Computed values

compound, case, functional, remark, result
"amorphous multicomponent oxide with In, Ga and Zn cations in a mole ratio of 1:4:1", "O atom (bonded to 3 Ga; to 1 In and 3 Ga without the defect; 3.04 Å from the defect) at interstitial H (charge +1; as a hydroxyl; nearest metals Ga at 2.4 Å, Ga at 2.6 Å, In at 2.6 Å, Ga at 2.8 Å and Ga at 2.9 Å)", DFT-r2SCAN, such values missed their lab check; a learned potential made the glass; includes a lasting rearrangement of the glass, nuclear quadrupole coupling constant C_Q of ¹⁷O 6.06 MHz; electric field gradient asymmetry parameter 0.65
"amorphous multicomponent oxide with In, Ga and Zn cations in a mole ratio of 2:1:1", "O atom (bonded to 1 Ga and 3 Zn; 3.02 Å from the defect) at an O vacancy (charge +2; the missing O was bonded to 1 In, 2 Ga and 1 Zn; nearest metals Ga at 2.1 Å, Ga at 2.2 Å, In at 2.7 Å, Ga at 3.0 Å and Zn at 3.1 Å)", LAK on r2SCAN geometries, such values missed their lab check; a learned potential made the glass; includes a lasting rearrangement of the glass, nuclear quadrupole coupling constant C_Q of ¹⁷O 3.29 MHz
"InGaZnO4 (amorphous, quench rate = 270 K/ps)", "O atom (bonded to 1 In, 1 Ga and 2 Zn; 3.69 Å from the defect) at an O vacancy holding one H (charge +1; as H on metal; the missing O was bonded to 2 In and 2 Ga; nearest metals Ga at 1.8 Å, In at 2.1 Å, Ga at 2.3 Å, In at 2.5 Å and In at 3.6 Å)", LAK on r2SCAN geometries, such values missed their lab check; a learned potential made the glass, nuclear quadrupole coupling constant C_Q of ¹⁷O 2.59 MHz
"amorphous multicomponent oxide with In, Ga and Zn cations in a mole ratio of 3:1:1", "O atom (bonded to 2 In and 1 Ga; 2.70 Å from the defect) at interstitial H (charge -1; as H on metal; nearest metals Ga at 1.6 Å, Ga at 2.1 Å, Ga at 3.1 Å, In at 3.2 Å and In at 3.2 Å)", HSE06 on r2SCAN geometries, such values missed their lab check; a learned potential made the glass; usually not the lowest form at this charge, nuclear quadrupole coupling constant C_Q of ¹⁷O 5.07 MHz
"amorphous multicomponent oxide with In, Ga and Zn cations in a mole ratio of 5:1:6", "O atom (bonded to 2 In and 2 Zn at 1.93 to 2.44 Å), defect-free, quenched sample 3", HSE06 on r2SCAN geometries, such values missed their lab check; a learned potential made the glass, nuclear quadrupole coupling constant C_Q of ¹⁷O 2.63 MHz
"amorphous multicomponent oxide with In, Ga and Zn cations in a mole ratio of 10:1:1", "O atom (bonded to 3 In and 1 Zn; 3.27 Å from the defect) at an O vacancy holding two H (charge +2; as one H on metal and a hydroxyl; the missing O was bonded to 2 In, 1 Ga and 1 Zn; nearest metals In at 2.1 Å, Zn at 2.2 Å, In at 2.2 Å, Ga at 2.4 Å and Ga at 3.7 Å)", LAK on r2SCAN geometries, such values missed their lab check; a learned potential made the glass, nuclear quadrupole coupling constant C_Q of ¹⁷O -1.72 MHz
amorphous In-Ga-Zn oxide (In:Ga:Zn = 2:1:2), "O atom (bonded to 2 In, 1 Ga and 1 Zn; 3.00 Å from the defect) at interstitial H (charge +1; as a hydroxyl; nearest metals In at 2.6 Å, Zn at 2.7 Å, In at 2.7 Å, In at 2.7 Å and In at 2.8 Å)", LAK on r2SCAN geometries, such values missed their lab check; a learned potential made the glass, nuclear quadrupole coupling constant C_Q of ¹⁷O -1.54 MHz
"amorphous multicomponent oxide with In, Ga and Zn cations in a mole ratio of 1:1:4", "O atom (bonded to 1 In and 3 Zn at 1.90 to 2.33 Å), defect-free, quenched sample 3", r2SCAN with semicore states, such values missed their lab check; a learned potential made the glass, nuclear quadrupole coupling constant C_Q of ¹⁷O -0.98 MHz